Calculated properties

formula, space group, system, theory, result
Zn2Co3O8, #212, -, r²SCAN, magnetic moment 0.00 μB/atom
ZrV2N, P4/nmm, -, r²SCAN, highest magnetic moment on any atom 1.30 Bohr magnetons; magnetization 0.00 T; spin polarization ratio at the Fermi energy (absolute value) 0.00 %
BaReN3, C2/c, -, r²SCAN, density ρ 6.44 g cm⁻³; energy relative to competing phases 20 meV per atom; cohesive energy per atom 5.47 eV per atom
Nb5C2, #15, (11-1) facet, DFT-LDA, surface energy γ 2.87 J m-2